DFT results

HSE06 hybrid DFT predicts that monoclinic sodium lanthanum cadmium oxide (NaLaCd<sub>2</sub>O<sub>4</sub>) (#10) has a magnetization M of 0.00 μB/atom.
PBEsol, at 300 K with vibrations gives hexagonal Zr<sub>5</sub>Sb<sub>3</sub>P (#193) a vibrationally corrected PBEsol equilibrium volume at 300 K of 20.51 Å3/atom.